First-principles data

Q: What does r2SCAN+rVV10 give for Li2ZnSnTe4 [Pc]?
A: The formation energy is -0.64 eV/atom.

Q: What does r2SCAN+rVV10 give for Rb3Sc2InS6 [C2/m]?
A: The formation energy is -1.71 eV/atom.

Q: What does r2SCAN meta-GGA give for Nb18 O50 P3 [P1]?
A: The formation energy is -2.77 eV/atom.

Task: estimate the r2SCAN meta-GGA result for SrLaCu₂O₅ (strontium lanthanum copper oxide) [P4/mmm].
Answer: formation energy -2.07 eV/atom

Q: What does r2SCAN+rVV10 give for Cs₂Li₂USe₄ (cesium lithium uranium selenide) [C2/m]?
A: The formation energy is -1.57 eV/atom.

Q: What does r2SCAN meta-GGA give for NiHf₂S₄ (nickel hafnium sulfide) [C2/m]?
A: The formation energy is -1.44 eV/atom.

Task: estimate the r2SCAN meta-GGA result for Mg2PtO4 [Imma].
Answer: formation energy -2.00 eV/atom

Task: estimate the r2SCAN meta-GGA result for Ca2YHfP4 [P2/m].
Answer: formation energy -1.43 eV/atom

Q: What does r2SCAN meta-GGA give for SrMgZn intermetallic [P4/nmm]?
A: The formation energy is -0.17 eV/atom.

Q: What does r2SCAN meta-GGA give for La₃Co₂Ge₄ (lanthanum cobalt germanide) [C2/m]?
A: The formation energy is -0.67 eV/atom.

Q: What does r2SCAN meta-GGA give for Ca₂MnPd₃As₄ (calcium manganese palladium arsenide) [P-4m2]?
A: The formation energy is -0.79 eV/atom.

Q: What does r2SCAN+rVV10 give for La2 Si1 Te1 [P4/mmm]?
A: The formation energy is -1.29 eV/atom.